Simulation summary

When diffusion of the pair of substitutional La and a vacancy on Hf sites in bulk monoclinic HfO2 (defect charge -5) is calculated with HSE06 hybrid DFT (remark: the same calculation in r2SCAN missed its lab check; no finite-size charge correction), the migration barrier is 3.56 eV.
We ran r2SCAN meta-GGA on vacancy-assisted palladium migration in ZrC (Fm-3m) (occupying the C lattice site, associated with a missing C atom) (remark: not checked against measurements; activation energies built on it missed their lab check) and found that its migration barrier (in all three dimensions) is 3.23 eV and its top of the highest hop in which the guest moves (above the lowest guest-vacancy pair) is 1.57 eV.
We ran RPBE on r2SCAN geometries on palladium diffusing interstitially in TaC (Fm-3m) (remark: not checked against measurements) and found that its migration barrier (in all three dimensions) is 2.27 eV, its solution energy at the highest saddle (against bulk Pd) is 10.56 eV, its energy of the true interstitial above the lowest form, where it takes a host atom's site is 0.38 eV and its migration barrier as a true interstitial, never resting on a host atom's site is 1.88 eV.
We ran DFT (PBEsol) on aluminum-vacancy-assisted migration of aluminum-site gallium in AlAs (path: the lowest for long-range travel, charge -3) (remark: not checked against measurements) and found that its migration barrier is 1.67 eV.